Computed values

Within PBEsol ΔSCF on r2SCAN+rVV10 geometries, a C atom (in C2H7O2Si; bonded to 3 H and Si) of the adsorbed product of the step O-SiMe(OMe)2* + H2O → O-SiMe(OH)(OMe)* + MeOH (earlier: SiMe(OMe)3 binds at O-H and loses OMe as MeOH) on OH-terminated amorphous SiO$_{2}$ (4.1 OH nm⁻²) (coverage 0.69 × 10¹⁴ cm⁻²) (remark: not checked against measurements; one small patch, and a learned potential made the glass; the surface is metastable, as it has a lower form; the product may have lower forms) is found to have a core-level C 1s binding-energy shift (relative to C bonded to 3 H and Si in gaseous SiMe(OMe)3) of 0.00 eV.
Within PBEsol ΔSCF on r2SCAN+rVV10 geometries, a C atom (bonded to 3 H and C; one of 2 alike) of intact adsorbed HNEt2 on Ru(0001) with a quarter monolayer of atomic oxygen adsorbed at hcp hollows in a (2×2) arrangement (coverage 0.99 × 10¹⁴ cm⁻²) (remark: not checked against measurements; the hole is probably overscreened in this small cell) is found to have a core-level C 1s binding-energy shift (relative to C bonded to 3 H and C in gaseous HNEt2, after adding the adsorbate-free surface's work function) of -0.72 eV.
Within PBEsol ΔSCF on r2SCAN+rVV10 geometries, a C atom (in C5H4F3O2, which has no bond to the surface; bonded to 3 F and C) of reacted trifluoroacetylacetone (enol) (split into C5H4F3O2 (with no bond to the surface) and H (on N)) on β-Si3N4(0001) with 6.0 NH2 and 6.0 NH per nm² (coverage 0.67 per nm²) (remark: not checked against measurements; other products may be lower; less sure, as electrons probably drifted into a level that the hole pulls down) is found to have a core-level C 1s binding-energy shift (relative to C bonded to 3 F and C in gaseous Htfac) of -2.18 eV.
Within r2SCAN ΔSCF on r2SCAN+rVV10 geometries, a C atom (bonded to 3 H and N; one of 6 alike) of intact adsorbed HfCp(NMe2)3 on pristine p(2×2)-reconstructed Ge(100) with buckled dimers (coverage 0.78 × 10¹⁴ cm⁻²) (remark: not checked against measurements; partly dissociated, with a bond stretched by over 18%) is found to have a ΔE$_{B}$(C 1s) relative to C bound to one N and 3 H in gaseous (C5H5)Hf[N(CH3)2]3 of -0.23 eV, an initial-state C 1s CLS (ref.: C bonded to 3 H and N in gas-phase HfCp(NMe2)3) of 1.58 eV and a C 1s binding energy shift due to final-state effects (reference: C attached to 3 H and one N in an isolated CpHf(NMe2)3 molecule) of -1.81 eV.
A C atom (bonded to 3 H and C; one of 2 alike) of intact adsorbed acetylacetone (enol) on pristine p(2×2)-reconstructed Si(100) with buckled dimers (coverage 0.85 × 10¹⁴ cm⁻²) was studied in PBEsol ΔSCF on r2SCAN+rVV10 geometries (remark: not checked against measurements; at best metastable, as a reacted form is lower), where its core-level C 1s binding-energy shift relative to C bonded to 3 H and C in gaseous Hacac, a mean over 2 such atoms equals -1.37 eV.
A C atom (in C2H3O2; bonded to 3 H and C) of reacted acetic acid (split into C2H3O2 (on C and Si) and H (on C)) on unterminated 4H-SiC(11$\bar{2}$0) surface (coverage 0.93 × 10¹⁴ cm⁻²) was studied in PBEsol ΔSCF on r2SCAN+rVV10 geometries (remark: not checked against measurements; other products may be lower), where its C 1s BE shift (reference: C attached to C and 3 H in AcOH vapor) equals -1.77 eV.
Within r2SCAN ΔSCF on r2SCAN+rVV10 geometries, a C atom (in C10H14CuO4; bonded to 3 H and C; one of 4 alike) of the adsorbed product of the step Cu(acac)2 → Cu(acac)* + acac* on adsorbate-free Cu (111) facet (coverage 1.14 × 10¹⁴ cm⁻²) (remark: not checked against measurements; the product may have lower forms; the hole is probably overscreened in this small cell) is found to have a C 1s BE shift from C with 4 bonded H neighbors in CH$_{4}$ vapor (WF of the adsorbate-free surface added) of -1.09 eV and a final-state (FS) term of the C 1s CLS (ref. C bound to 4 H in CH$_{4}$ gas, adsorbate-free surface WF added) of -2.59 eV.
Within r2SCAN ΔSCF on r2SCAN+rVV10 geometries, a C atom (bonded to 2 H and 2 C; one of 2 alike) of intact adsorbed Ru(EtCp)2 on bare AlN(10$\bar{1}$0) surface (coverage 0.59 × 10¹⁴ cm⁻²) (remark: not checked against measurements; partly dissociated, with a bond stretched by over 18%) is found to have a core-level C 1s binding-energy shift (relative to C bonded to 2 H and 2 C in gaseous Ru(EtCp)2) of -0.15 eV, an initial-state part of the C 1s shift (relative to C bonded to 2 H and 2 C in gaseous Ru(EtCp)2) of 0.68 eV and a final-state (screening) part of the C 1s shift (relative to C bonded to 2 H and 2 C in gaseous Ru(EtCp)2) of -0.83 eV.
Within r2SCAN ΔSCF on r2SCAN+rVV10 geometries, a C atom (bonded to 3 H and N; one of 4 alike) of intact adsorbed SiMe2(NMe2)2 on adsorbate-free Rh (111) facet (coverage 1.01 × 10¹⁴ cm⁻²) (remark: not checked against measurements) is found to have a C 1s CLS (reference: C bonded to 3 H and N in gaseous BDMADMS, adsorbate-free surface WF added) of -0.19 eV.
Within RPBE ΔSCF on r2SCAN+rVV10 geometries, a C atom (in C5MoO5; bonded to O and Mo) of reacted Mo(CO)6 (split into C5MoO5 (on Pd) and CO (on Pd)) on bare Pd(111) (coverage 0.95 per nm²) (remark: not checked against measurements; other products may be lower; a charge-transfer final state, so the main line may lie higher) is found to have a C 1s core-level shift (work function of the adsorbate-free surface added) with respect to C bound to O and Mo in gaseous molybdenum hexacarbonyl of -2.58 eV.
The S$_{\mathrm{N}}$–C$_{\mathrm{N}}$ complex in boron nitride (BN) [No. 216] (charge 0, atom: C with 4 B at 1.54 to 1.56 Å, part of the defect) was studied in PBEsol ΔSCF on r2SCAN geometries (remark: such values missed their lab check), where its ΔE$_{B}$(C 1s) relative to C_N (q = -1) equals 0.91 eV.
A C atom (in C3H8N; bonded to 2 H, N and C) of reacted Ti(NEtMe)4 (split into C9H24N3Ti (on Si and Ti) and C3H8N (on Ti)) on bare, unpassivated (001) surface of the C54 polymorph of TiSi$_{2}$ (coverage 0.64 × 10¹⁴ cm⁻²) was studied in PBEsol ΔSCF on r2SCAN+rVV10 geometries (remark: not checked against measurements; the thin slab distorts; the surface is metastable, as it has a lower form; other products may be lower), where its core-level C 1s binding-energy shift (relative to C bonded to 2 H, N and C in gaseous Ti(NEtMe)4, after adding the adsorbate-free surface's work function) equals -1.42 eV.
Within PBEsol ΔSCF on r2SCAN+rVV10 geometries, a C atom (in a molecule with no bond to the surface; bonded to 2 H and 2 C; one of 2 alike) of intact adsorbed Ru(EtCp)2 on hydroxylated α-Al$_{2}$O$_{3}$(0001) termination with 15.3 μ-OH/nm² (coverage 0.73 × 10¹⁴ cm⁻²) (remark: not checked against measurements) is found to have a core-level C 1s binding-energy shift (relative to C bonded to 2 H and 2 C in gaseous Ru(EtCp)2) of -0.77 eV.
A C atom (bonded to O and Mo; one of 6 alike) of intact adsorbed Mo(CO)6 on amorphous HfO$_{2}$ with 6.7 F atoms/nm² (coverage 0.84 × 10¹⁴ cm⁻²) was studied in HSE06 ΔSCF on r2SCAN+rVV10 geometries (remark: not checked against measurements; one small patch, and a learned potential made the glass; the surface is metastable, as it has a lower form), where its core-level C 1s binding-energy shift relative to C bonded to O and Mo in gaseous hexacarbonylmolybdenum equals 0.01 eV.
A C atom (bonded to 3 H and C; one of 2 alike) of intact adsorbed HNEt2 on Ir(111), with a quarter layer of O in fcc hollows (2×2) (coverage 0.98 per nm²) was studied in PBEsol ΔSCF on r2SCAN+rVV10 geometries (remark: not checked against measurements), where its core-level C 1s binding-energy shift (relative to C bonded to 3 H and C in gaseous HNEt2, after adding the adsorbate-free surface's work function) equals -0.49 eV.
Within PBEsol ΔSCF on r2SCAN+rVV10 geometries, a C atom (bonded to 3 H and C) of intact adsorbed BuNH2 on adsorbate-free W (110) facet (coverage 0.88 × 10¹⁴ cm⁻²) (remark: not checked against measurements; the hole is probably overscreened in this small cell) is found to have a core-level C 1s binding-energy shift (relative to C bonded to 3 H and C in gaseous BuNH2, after adding the adsorbate-free surface's work function) of -0.88 eV.
Within HSE06 ΔSCF on r2SCAN+rVV10 geometries, a C atom (in C6H15InN; bonded to 2 H, N and C) of the adsorbed product of the step O-H* + InMe2(dmp) → O-InMe(dmp)* + CH4 (dmp = 3-dimethylaminopropyl) on (0001)-oriented wurtzite-phase ZnO, surface-hydroxylated to 5.6 bridging OH groups/nm² (coverage 0.92 × 10¹⁴ cm⁻²) (remark: not checked against measurements; the slab has an unscreened polarization field; the product may have lower forms) is found to have a core-level C 1s binding-energy shift (relative to C bonded to 2 H, N and C in gaseous InMe2(dmp)) of -2.01 eV.
Within PBEsol ΔSCF on r2SCAN+rVV10 geometries, a C atom (in C4H13N2Si; bonded to 3 H and N; one of 4 alike) of the adsorbed product of the step Si-H* + SiH(NMe2)3 → Si-SiH(NMe2)2* + HNMe2 on Si0.5Ge0.5(100)-(2×1), with one H on each dimer atom (coverage 0.82 per nm²) (remark: not checked against measurements; one random arrangement of the alloy; the product may have lower forms) is found to have a C 1s XPS chemical shift vs. gas-phase SiH[N(CH3)2]3 (C bonded to 3 H and N) of -0.75 eV.
A C atom (bonded to 3 H and C) of intact adsorbed Pt(MeCp)Me3 on OH-terminated amorphous InGaZnO$_{4}$ (6.9 OH nm⁻²) (coverage 0.86 × 10¹⁴ cm⁻²) was studied in HSE06 ΔSCF on r2SCAN+rVV10 geometries (remark: not checked against measurements; one small patch, and a learned potential made the glass; the surface is metastable, as it has a lower form; partly dissociated, with a bond stretched by over 18%; a bond of the surface opens), where its core-level C 1s binding-energy shift (relative to C bonded to 3 H and C in gaseous Pt(MeCp)Me3) equals -1.07 eV.
Within HSE06 ΔSCF, a C atom (bonded to 1 N at 1.57 Å and 3 Si at 1.90 to 1.94 Å; bonded to the added N; 1.4 Å into the 4H-SiC from the interface at the Si face (0001) of 4H-SiC) at a Si dangling bond (backed by three C) with N in place of the Si (charge 0; 1.1 Å into the 4H-SiC from the interface at the Si face (0001) of 4H-SiC) in a stack of 4H-SiC with SiO$_{2}$ films on its polar faces (remark: atoms' shifts narrowly missed their lab check; one small model of the interface) is found to have a C 1s core-level shift relative to the mean binding energy inside defect-free 4H-SiC of 1.29 eV.
Within HSE06 ΔSCF on r2SCAN+rVV10 geometries, a C atom (bonded to 3 H and C; one of 2 alike) of intact adsorbed acetylacetone (enol) on bare GaAs(110) surface (coverage 0.74 × 10¹⁴ cm⁻²) (remark: not checked against measurements) is found to have a core-level C 1s binding-energy shift relative to C bonded to 3 H and C in gaseous Hacac, a mean over 2 such atoms of -0.60 eV.
Within PBEsol ΔSCF on r2SCAN+rVV10 geometries, a C atom (bonded to O and 2 C, and to As of the surface) of intact adsorbed hexafluoroacetylacetone (enol) on bare In$_{0.5}$Ga$_{0.5}$As(110) surface (coverage 0.69 × 10¹⁴ cm⁻²) (remark: not checked against measurements; the alloy is an ordered stand-in) is found to have a C 1s BE shift from the C site in an isolated Hhfac molecule coordinated to O and 2 C (adjacent non-hydrogen atoms at 1.31, 1.36 and 1.52 Å) of -2.76 eV.
A C atom (in CH3; bonded to 3 H, and to 3 Co of the surface; one of 3 alike) of the adsorbed product of the step AlMe* → Al* + Me* (earlier: AlMe3 monomer dissociates at its bond to Me, then the fragment gives Me to the face) on adsorbate-free Co (0001) facet (coverage 1.19 × 10¹⁴ cm⁻²) was studied in r2SCAN ΔSCF on r2SCAN+rVV10 geometries (remark: not checked against measurements; the product may have lower forms), where its ΔBE(C 1s) vs. C bonded to 3 H and Al in AlMe3(g) (adsorbate-free surface work function added) equals -0.56 eV, its initial-state part of the C 1s shift (relative to C bonded to 3 H and Al in gaseous AlMe3, after adding the adsorbate-free surface's work function) equals 2.65 eV and its final-state (screening) part of the C 1s shift (relative to C bonded to 3 H and Al in gaseous AlMe3, after adding the adsorbate-free surface's work function) equals -3.21 eV.
A C atom (in C6H16NSi; bonded to H, N and 2 C; C-N 1.52 Å, C-C 1.53 Å) of reacted SiH3(NiPr2) (split into C6H16NSi (on Ga and O) and H (on Ga)) on pristine (010) facet of β-phase Ga$_{2}$O$_{3}$ (coverage 0.73 × 10¹⁴ cm⁻²) was studied in PBEsol ΔSCF on r2SCAN+rVV10 geometries (remark: not checked against measurements; the surface is metastable, as it has a lower form; other products may be lower), where its core-level C 1s binding-energy shift (relative to C bonded to H, N and 2 C in gaseous SiH3(NiPr2)) equals 0.31 eV.
Within r2SCAN ΔSCF on r2SCAN+rVV10 geometries, a C atom (in CH3; bonded to 3 H, and to Ti of the surface) of the adsorbed product of the step GaMe3 → GaMe2* + Me* on bare TiN(100) surface (coverage 0.86 × 10¹⁴ cm⁻²) (remark: not checked against measurements; the program warned about the relaxation's electronic state; the product may have lower forms) is found to have a ΔBE(C 1s) vs. C bonded to 3 H and Ga in GaMe3(g) (adsorbate-free surface work function added) of -3.78 eV, an initial-state part of the C 1s shift (relative to C bonded to 3 H and Ga in gaseous GaMe3, after adding the adsorbate-free surface's work function) of -1.45 eV and a final-state (screening) part of the C 1s shift (relative to C bonded to 3 H and Ga in gaseous GaMe3, after adding the adsorbate-free surface's work function) of -2.33 eV.
Within r2SCAN ΔSCF on r2SCAN+rVV10 geometries, a C atom (bonded to 3 H and C) of intact adsorbed BuPO3H2 on hydroxylated anatase TiO$_{2}$ (001) facet with 4.7 singly coordinated OH groups per nm² (coverage 0.78 × 10¹⁴ cm⁻²) (remark: not checked against measurements; the real surface's full reconstruction is left out) is found to have a core-level C 1s binding-energy shift (relative to C bonded to 3 H and C in gaseous BuPO3H2) of -0.33 eV, an initial-state part of the C 1s shift (relative to C bonded to 3 H and C in gaseous BuPO3H2) of 0.59 eV and a final-state (screening) part of the C 1s shift (relative to C bonded to 3 H and C in gaseous BuPO3H2) of -0.92 eV.
A C atom (bonded to H, 2 C and Ru, and to Mo of the surface) of intact adsorbed (2,4-dimethylpentadienyl)(ethylcyclopentadienyl)ruthenium on adsorbate-free Mo (110) facet (coverage 0.89 × 10¹⁴ cm⁻²) was studied in PBEsol ΔSCF on r2SCAN+rVV10 geometries (remark: not checked against measurements; partly dissociated, with a bond stretched by over 18%), where its core-level C 1s binding-energy shift (relative to C bonded to H, 2 C and Ru in gaseous Ru(EtCp)(dmpd), 1.42, 1.43 and 2.20 Å from its heavy neighbours, after adding the adsorbate-free surface's work function) equals -0.33 eV.